DFT results

Compound & Case & Functional & Remark & Activation energy for migration of the Al–vacancy pair on Cu sites along [$\bar{1}$01] [eV] & Activation energy for migration of the Al–vacancy pair on Cu sites along [1$\bar{2}$1] [eV] \\
\hline
Al diffusion along the coincidence interface of Cu(111) with N-terminated WC-type TaN(0001) & coincidence-site match of 4:3 surface cells, θ = 30°, TaN strain -0.6%, -0.6% & GGA-PBEsol & the same calculation in r2SCAN missed its lab check; an idealized interface & 0.81 & 0.81 \\